Calculations on perovskite SrZrO3 with 6 Zr replaced by Hf in a supercell of 8 formula units (single stress-free SQS cell, P21/m) with r2SCAN+rVV10 (remark: not checked against measurements) yield a largest displacement of O from its ideal site of 0.45 Å.